formula & case & method & remark & result \\
\hline
amorphous SiO2 after drying, with exposed, strained Si and a free OH coverage of 1.4 per nm² & reaction SnCl4 → SnCl3* + Cl*, 1.45 nm² cell, gas at 10 Pa & transition-state theory on optB88-vdW//r²SCAN+rVV10 & r2SCAN+rVV10 missed its lab check on sticking probabilities; an unconfirmed saddle; one patch of a glass that a learned potential made; the product can fall back, so it assumes a further step that takes 1 s; the slab has a lower form; with estimated vibrations & log10 of the net rate per site in s⁻¹ at 150 °C, for this reaction in the absence of competing ones 1.0; log10 of the net rate per site in s⁻¹ at 250 °C, for this reaction in the absence of competing ones -1.7; log10 of the net rate per site in s⁻¹ at 350 °C, for this reaction in the absence of competing ones -3.5; log10 of the net rate per site in s⁻¹ at 450 °C, for this reaction in the absence of competing ones -4.8 \\
amorphous HfO2 with 6.7 OH per nm² & reaction [C4H9O3P]H* + HfCp(NMe2)3 → [C4H9O3P]Hf(C5H5)(NMe2)2* + HNMe2 (HfCp(NMe2)3 = (cyclopentadienyl)tris(dimethylamido)hafnium) at a full inhibitor layer of butylphosphonic acid (bound by BuPO3H2 + OH* → PC4H10O3* + H2O; 3.3 per nm²), less one molecule per cell,, 1.19 nm² cell, gas at 10 Pa & transition-state theory on rev-vdW-DF2//r²SCAN+rVV10 & not checked against measurements; from a constrained structure, not a true saddle; one patch of a glass that a learned potential made; with estimated vibrations & log10 of the net rate per site in s⁻¹ at 150 °C, for this reaction in the absence of competing ones -0.6; log10 of the net rate per site in s⁻¹ at 250 °C, for this reaction in the absence of competing ones -1.8; log10 of the net rate per site in s⁻¹ at 350 °C, for this reaction in the absence of competing ones -2.7 \\
clean W(110) surface & reaction Ru(EtCp)2 → C14H17Ru* + H* (by C-H scission; Ru(EtCp)2 = bis(ethylcyclopentadienyl)ruthenium) at a full inhibitor layer of butanethiol (bound by BuSH → C4H9* + S* + ½ H2; 2.7 per nm²), 1.48 nm² cell, gas at 10 Pa & transition-state theory on r²SCAN+rVV10 & not checked against measurements; an unconfirmed saddle; assumes that the H is carried off; the inhibitors move aside, over an unknown barrier; with estimated vibrations & log10 of the net rate per site in s⁻¹ at 150 °C, for this reaction in the absence of competing ones -7.1; log10 of the net rate per site in s⁻¹ at 250 °C, for this reaction in the absence of competing ones -6.1; log10 of the net rate per site in s⁻¹ at 350 °C, for this reaction in the absence of competing ones -5.4 \\
clean Ru(0001) surface & reaction Ru(chd)(CO)3 → C9H7O3Ru* + H* (by C-H scission; Ru(chd)(CO)3 = tricarbonyl(1,3-cyclohexadiene)ruthenium) at a full inhibitor layer of bis(dimethylamino)dimethylsilane (bound by SiMe2(NMe2)2 → SiC6H17N2* + ½ H2; 1.9 per nm²), 1.57 nm² cell, gas at 10 Pa & transition-state theory on optB88-vdW//r²SCAN+rVV10 & not checked against measurements; an unconfirmed saddle; no path to this product was searched; the inhibitors move aside, over an unknown barrier; with estimated vibrations & log10 of the net rate per site in s⁻¹ at 150 °C, for this reaction in the absence of competing ones -9.5; log10 of the net rate per site in s⁻¹ at 250 °C, for this reaction in the absence of competing ones -8.5; log10 of the net rate per site in s⁻¹ at 350 °C, for this reaction in the absence of competing ones -7.7 \\
amorphous Al2O3 with 7.2 OH per nm² & reaction C5HF6O2* + H2 → Hhfac + H* at a full inhibitor layer of hexafluoroacetylacetone (enol) (bound by Hhfac + OH* → C5HO2F6* + H2O; 2.7 per nm²), 1.11 nm² cell, gas at 10 Pa & transition-state theory on HSE06-D3(BJ)//r²SCAN+rVV10 & r2SCAN+rVV10 missed its lab check on layers' densities and losses; one patch of a glass that a learned potential made; the loss may only thin the layer; the slab has a lower form & log10 of the net rate per site in s⁻¹ at 150 °C, for this reaction in the absence of competing ones -17.4; log10 of the net rate per site in s⁻¹ at 250 °C, for this reaction in the absence of competing ones -13.6; log10 of the net rate per site in s⁻¹ at 350 °C, for this reaction in the absence of competing ones -11.0; log10 of the net rate per site in s⁻¹ at 450 °C, for this reaction in the absence of competing ones -9.1 \\
a-Si3N4 surface bearing 4.3 NH2 groups and 4.3 NH groups per nm² & reaction Ru(tmm)(CO)3 → Ru(tmm)(CO)2* + CO (Ru(tmm)(CO)3 = tricarbonyl(trimethylenemethane)ruthenium) at a full inhibitor layer of HCOOH (bound by HCOOH + NH2* → CHO2* + NH3; 4.3 per nm²), less one molecule per cell,, 1.16 nm² cell, gas at 10 Pa & transition-state theory on r²SCAN+rVV10 & not checked against measurements; an unconfirmed saddle; its edge-sharing tetrahedra may be unusually reactive; one patch of a glass that a learned potential made; the separated products may be too high; the slab has a lower form; with estimated vibrations & log10 of the net rate per site in s⁻¹ at 150 °C, for this reaction in the absence of competing ones -13.4; log10 of the net rate per site in s⁻¹ at 250 °C, for this reaction in the absence of competing ones -10.9; log10 of the net rate per site in s⁻¹ at 350 °C, for this reaction in the absence of competing ones -9.1 \\
clean TiN(100) & reaction [C5H7O2]* + Mo(PhEt)2 → [C5H7O2]Mo(PhEt)* + PhEt (Mo(PhEt)2 = bis(ethylbenzene)molybdenum) at a full inhibitor layer of acetylacetone (enol) (bound by Hacac → C5H7O2* + ½ H2; 3.4 per nm²), 1.78 nm² cell, gas at 10 Pa & transition-state theory on optB88-vdW//r²SCAN+rVV10 & not checked against measurements; a higher saddle may lie on the way; from a constrained structure, not a true saddle; the separated products may be too high; with estimated vibrations & log10 of the net rate per site in s⁻¹ at 150 °C, for this reaction in the absence of competing ones -42.7; log10 of the net rate per site in s⁻¹ at 250 °C, for this reaction in the absence of competing ones -34.9; log10 of the net rate per site in s⁻¹ at 350 °C, for this reaction in the absence of competing ones -29.5 \\
clean Mo(110) surface & reaction MoCl5 → MoCl5* (between the inhibitors) at a full inhibitor layer of butanethiol (bound by BuSH → C4H9S* + ½ H2; 5.9 per nm²), 1.54 nm² cell, gas at 10 Pa & transition-state theory on r²SCAN+rVV10 & not checked against measurements; each molecule is taken to wait as the bound ion; from a constrained structure, not a true saddle; the adsorbed precursor is ionized, so this holds only at about one per cell; the inhibitors move aside, over an unknown barrier; the top may be a constrained point on the way into the layer; with estimated vibrations & log10 of the net rate per site in s⁻¹ at 250 °C, for this reaction in the absence of competing ones -13.3; log10 of the net rate per site in s⁻¹ at 400 °C, for this reaction in the absence of competing ones -8.5; log10 of the net rate per site in s⁻¹ at 550 °C, for this reaction in the absence of competing ones -6.9 \\